With detailed balance with unit sticking on r²SCAN+rVV10//rev-vdW-DF2, we obtain for AlCpCl2 adsorbed on Al/Ru-terminated RuAl(110) (remark: the same calculation in rev-vdW-DF2 missed its lab check on binding energies; an adsorbate's ring lies on the surface, and has nearly left its metal; the slab's lower magnetic state isn't used) a log10 of the desorption rate constant in s⁻¹ at 200 °C of -20.3, a log10 of the desorption rate constant in s⁻¹ at 300 °C of -13.5 and a log10 of the desorption rate constant in s⁻¹ at 400 °C of -8.7.

Calculations on CH3CH(CH3)NCH2 adsorbed on Al-terminated NiAl(100) with detailed balance with unit sticking on optB88-vdW//rev-vdW-DF2 (remark: the same calculation in rev-vdW-DF2 missed its lab check on binding energies) yield a log10 of the desorption rate constant in s⁻¹ at 200 °C of -11.6, a log10 of the desorption rate constant in s⁻¹ at 300 °C of -6.4 and a log10 of the desorption rate constant in s⁻¹ at 400 °C of -2.8.

With detailed balance with unit sticking on rev-vdW-DF2, we obtain for Al(dmap)Cl2 adsorbed on Al/Cu-terminated θ-CuAl2(101) (dmap: 1-dimethylamino-2-propoxide) (remark: this method missed its lab check on binding energies) a log10 of the desorption rate constant in s⁻¹ at 200 °C of 0.8, a log10 of the desorption rate constant in s⁻¹ at 300 °C of 3.7 and a log10 of the desorption rate constant in s⁻¹ at 400 °C of 5.7.

With detailed balance with unit sticking on RPBE//rev-vdW-DF2, we obtain for AlI* on Al-terminated D0₂₃ (tI16) ZrAl3(110) (remark: the same calculation in rev-vdW-DF2 missed its lab check on binding energies) a log10 of the desorption rate constant in s⁻¹ at 200 °C of -1.2, a log10 of the desorption rate constant in s⁻¹ at 300 °C of 1.8 and a log10 of the desorption rate constant in s⁻¹ at 400 °C of 3.8.

Calculations on SiBrI3 on a tetragonal MoSi2(110) surface terminated by both Mo and Si atoms with detailed balance with unit sticking on r²SCAN+rVV10//rev-vdW-DF2 (remark: the same calculation in rev-vdW-DF2 missed its lab check on binding energies) yield a log10 of the desorption rate constant in s⁻¹ at 200 °C of -14.2, a log10 of the desorption rate constant in s⁻¹ at 300 °C of -8.7 and a log10 of the desorption rate constant in s⁻¹ at 400 °C of -4.9.

Calculations on CH3CHNCH3 adsorbed on Ni/Si-terminated NiSi(010) (axes b < a < c) with detailed balance with unit sticking on optB88-vdW//rev-vdW-DF2 (remark: the same calculation in rev-vdW-DF2 missed its lab check on binding energies) yield a log10 of the desorption rate constant in s⁻¹ at 200 °C of -4.3, a log10 of the desorption rate constant in s⁻¹ at 300 °C of -0.4 and a log10 of the desorption rate constant in s⁻¹ at 400 °C of 2.4.

With detailed balance with unit sticking on optB88-vdW//rev-vdW-DF2, we obtain for adsorbed AlH3(N(CH3)3) on Ni2Al3(10-11) with Al termination (remark: the same calculation in rev-vdW-DF2 missed its lab check on binding energies) a log10 of the desorption rate constant in s⁻¹ at 200 °C of -2.7, a log10 of the desorption rate constant in s⁻¹ at 300 °C of 0.9 and a log10 of the desorption rate constant in s⁻¹ at 400 °C of 3.4.